{"compound": "rock-salt PbSe", "space_group": "Fm-3m", "system": "Cr on Pb's site", "method": "DD-RSH-CAM", "remark": "this charge state isn't settled", "distance from the Cr atom to its nearest neighbour, Se (charge 0) [Å]": 2.73, "displacement of the Cr atom from the lattice site (charge 0) [Å]": 0.03}